formula, case, functional, remark, result
bare TiN(100), "reaction Ru(cymene)(chd) → Ru(chd)* + cymene* (Ru(cymene)(chd) = (1,3-cyclohexadiene)(p-cymene)ruthenium) at a full inhibitor layer of butanethiol (bound by BuSH → C4H9S* + ½ H2; 5.6 per nm²), 1.78 nm² cell", optB88-vdW//r2SCAN+rVV10, "not checked against measurements; a structure isn't fully relaxed; a surface atom is drawn up, over an unknown barrier; its electronic state is in doubt; the reference layer relaxed to a lower form; the top may be a constrained point on the way into the layer", "ΔETS (vs. separated reactants) 7.90 eV; ΔETS, inhibited minus uninhibited surface, each at its best site 8.27 eV"
bare Cu(111) slab, "reaction Ru(EtCp)(dmpd) → C14H19Ru* + H* (by C-H scission; Ru(EtCp)(dmpd) = (2,4-dimethylpentadienyl)(ethylcyclopentadienyl)ruthenium) at a full inhibitor layer of acetylacetone (enol) (bound by Hacac → C5H7O2* + ½ H2; 2.7 per nm²), less one molecule per cell,, 1.48 nm² cell", r2SCAN+rVV10, "the inhibitors move aside, over an unknown barrier", partial charge of the reacting Cu atom at the transition state from Bader analysis 0.21 e; partial charge of the reacting C atom at the transition state from Bader analysis -0.30 e; partial charge of the reacting H atom at the transition state from Bader analysis -0.08 e
bare Ru(0001) slab, "reaction [C9H15N2]* + Ru(EtCp)2 → EtCp* + [C9H15N2]Ru(EtCp)* (Ru(EtCp)2 = bis(ethylcyclopentadienyl)ruthenium) at a full inhibitor layer of 1,3-diisopropylimidazol-2-ylidene (bound by IiPr → C9H15N2* + ½ H2; 1.9 per nm²), 1.57 nm² cell", r2SCAN+rVV10, "not checked against measurements; from a constrained structure, not a true saddle", ΔETS (vs. separated reactants) 5.84 eV; Ea from the adsorbed state 6.51 eV
amorphous SiO2 with 4.1 OH per nm², "reaction O-H* + Ru(EtCp)2 → O-Ru(EtCp)* + EtCpH (Ru(EtCp)2 = bis(ethylcyclopentadienyl)ruthenium) at a full inhibitor layer of (dimethylamino)trimethylsilane (bound by SiMe3(NMe2) + H* → SiC3H9* + C2H7N; 2.8 per nm²), less one molecule per cell,, 1.45 nm² cell, gas at 10 Pa", transition-state theory on rev-vdW-DF2//r2SCAN+rVV10, not checked against measurements; one patch of a glass that a learned potential made; the slab has a lower form; with estimated vibrations, common logarithm of k_des in s⁻¹ for the volatile product at 250 °C 9.5
amorphous HfO2 with 6.7 OH per nm² after the reaction O-H* + Ru(C6H6)(chd) → O-Ru(C6H6)(chd·H)*, "reaction Ru(C6H6)(chd·H)* + H2 → Ru(chd·H)(H2)* + C6H6 (with the co-reactant's H-H bond parted), 1.19 nm² cell, gas at 10 Pa", transition-state theory on ωB97M-V//r2SCAN+rVV10, not checked against measurements; a lower path may exist; a structure isn't fully relaxed; one patch of a glass that a learned potential made; the saddle may be that of another motion; with estimated vibrations, "log k (base 10, k in s⁻¹) for the surface reaction from the adsorbed state at 250 °C -3.9"
wurtzite-phase ZnO(0001) hydroxylated to a coverage of 5.6 bridge-bonded OH per nm², "reaction O-H* + Ru(dmbd)(CO)3 → O-Ru(CO)3(dmbd·H)* (Ru(dmbd)(CO)3 = tricarbonyl(2,3-dimethylbutadiene)ruthenium), 1.08 nm² cell", optB88-vdW//r2SCAN+rVV10, r2SCAN+rVV10 missed its lab check on barriers; a lower path may exist; the polar slab has an unscreened field, ΔETS (vs. separated reactants) 0.75 eV
bare Mo(110) slab, "reaction Ta(NtBu)(NMe2)3 → Ta(NtBu)(NMe2)2* + NMe2* (Ta(NtBu)(NMe2)3 = (tert-butylimido)tris(dimethylamido)tantalum) at a full inhibitor layer of aniline (bound by aniline → C6H6N* + ½ H2; 2.6 per nm²), 1.54 nm² cell, gas at 10 Pa", transition-state theory on optB88-vdW//r2SCAN+rVV10, "not checked against measurements; from a constrained structure, not a true saddle; with estimated vibrations", "log k (base 10, k in s⁻¹) for the surface reaction from the adsorbed state at 250 °C -24.3"
bare Pt(111), "reaction C4H10O3P* + H2O → BuPO3H2 + OH* at a full inhibitor layer of butylphosphonic acid (bound by BuPO3H2 → PC4H10O3* + ½ H2; 4.8 per nm²), 1.67 nm² cell, gas at 10 Pa", transition-state theory on optB88-vdW//r2SCAN+rVV10, r2SCAN+rVV10 missed its lab check on layers' densities and losses; other bonds change too, Arrhenius activation energy for product desorption into the gas phase at 250 °C 1.90 eV; common logarithm of k_des in s⁻¹ for the volatile product at 250 °C 2.4
bare Ir(111) slab, "reaction Ru(EtCp)2 → Ru(EtCp)* + EtCp* (Ru(EtCp)2 = bis(ethylcyclopentadienyl)ruthenium) at a full inhibitor layer of aniline (bound by aniline → aniline*; 1.3 per nm²), 1.59 nm² cell", rev-vdW-DF2//r2SCAN+rVV10, not checked against measurements, energy of the adsorbed products relative to the separated reactants -1.68 eV
bare W(110) slab, "reaction Hf(MeCp)2Me2 → Hf(MeCp)Me2* + MeCp* (Hf(MeCp)2Me2 = dimethylbis(methylcyclopentadienyl)hafnium) at a full inhibitor layer of bis(dimethylamino)dimethylsilane (bound by SiMe2(NMe2)2 → SiC4H12N* + C2H6N*; 1.3 per nm²), 1.48 nm² cell", rev-vdW-DF2//r2SCAN+rVV10, "not checked against measurements; from a constrained structure, not a true saddle; the inhibitors move aside, over an unknown barrier", ΔETS (vs. separated reactants) 4.33 eV; Ea from the adsorbed state 4.91 eV
"distorted cubic TaN(100), bare", "reaction BuSH → SBu* + H* (by S-H scission, with the H going to the surface's N; BuSH = butanethiol), 1.54 nm² cell", rev-vdW-DF2//r2SCAN+rVV10, r2SCAN+rVV10 missed its lab check on barriers; a structure isn't fully relaxed; its electronic state is in doubt; the ideal slab's distortion is peculiar to this cell, Ea from the adsorbed state 0.38 eV; ΔETS (vs. separated reactants) -0.84 eV
bare a-Al2O3, "reaction Ru(tmm)(CO)3 → Ru(tmm)(CO)2* + CO (Ru(tmm)(CO)3 = tricarbonyl(trimethylenemethane)ruthenium) at a full inhibitor layer of aniline (bound by aniline → C6H6N* + H*; 2.7 per nm²), 1.11 nm² cell", HSE06-D3(BJ)//r2SCAN+rVV10, not checked against measurements; an unconfirmed saddle; one patch of a glass that a learned potential made, "ΔETS (vs. separated reactants) 1.71 eV; Ea from the adsorbed state 2.79 eV; ΔETS, inhibited minus uninhibited surface, each at its best site 1.82 eV"
wurtzite CoO(0001) with 5.7 bridging OH per nm² (a model of cobalt's native oxide), "reaction MoCl5 → MoCl4* + Cl* at a full inhibitor layer of 3-hexyne (bound by hexyne + H* → C6H11*; 2.8 per nm²), less one molecule per cell,, 1.40 nm² cell", r2SCAN+rVV10, "not checked against measurements; a surface atom is drawn up, over an unknown barrier", energy of the adsorbed products relative to the separated reactants -3.23 eV
"AlN(0001), with NH2 on three in four of the top Al atoms and NH3 on the rest, carrying the product of Mo(MeCp)(CO)2(NO) → Mo(MeCp)(CO)(NO)* + CO", "reaction Mo(MeCp)(CO)(NO)* + H2 → MoH(CO)(NO)* + MeCpH, 1.00 nm² cell", HSE06-D3(BJ)//r2SCAN+rVV10, not checked against measurements; other bonds change too; the polar slab has an unscreened field; the reference surface relaxed to a lower form, energy of the adsorbed products relative to the separated reactants 1.07 eV; reaction energy for desorption of the gaseous product 0.45 eV
"amorphous Si2N2O with 1.7 NH2, 3.4 OH and 3.4 NH per nm²", "bis(cyclopentadienyl)ruthenium adsorbed, 1.18 nm² cell", transition-state theory on rev-vdW-DF2//r2SCAN+rVV10, not checked against measurements; one patch of a glass that a learned potential made; the slab has a lower form, Arrhenius desorption activation energy of the intact molecule at 250 °C 0.56 eV; log10 of the rate constant for non-dissociative desorption in s⁻¹ at 150 °C 9.8; log10 of the rate constant for non-dissociative desorption in s⁻¹ at 250 °C 11.1; log10 of the rate constant for non-dissociative desorption in s⁻¹ at 350 °C 12.0; log10 of the rate constant for non-dissociative desorption in s⁻¹ at 450 °C 12.6
amorphous Si3N4 functionalized with fluorine at 4.3 atoms/nm² and NH at 4.3 groups/nm², "methoxo(methyl)bis(methylcyclopentadienyl)hafnium adsorbed, 1.16 nm² cell, gas at 10 Pa", transition-state theory on r2SCAN+rVV10, not checked against measurements; one patch of a glass that a learned potential made; the slab has a lower form, "log10(θ) at adsorption-desorption equilibrium for the intact molecule, 250 °C, reactions ignored -6.1"